{"compound": "polar orthorhombic (Pca21) Hf0.5Zr0.5O2 with Mg on 6.25% of the cation sites and W on 6.25% of the cation sites", "system": "stress-free, one quasi-random Hf14Zr14Mg2W2O64 cell, single domain, axis 1 the long one and 3 along the polarization as counted from fluorite", "method": "r²SCAN+rVV10", "remark": "not checked against measurements", "piezoelectric stress coefficient e33 [C/m2]": -1.61, "piezoelectric stress coefficient e31 [C/m2]": -2.14, "piezoelectric stress coefficient e32 [C/m2]": -1.65, "piezoelectric stress coefficient e15 [C/m2]": -0.34, "piezoelectric stress coefficient e24 [C/m2]": 0.67}